DFT results

According to GGA-PBEsol, tetragonal Mn$_{3}$Co$_{6}$Ga$_{2}$Si [I4/mmm] has a net magnetization of 1.09 μ_B/atom.

According to PBE+U, monoclinic Ca$_{7}$CoPt$_{2}$O$_{12}$ [C2] has a net magnetization of 0.14 μ_B/atom.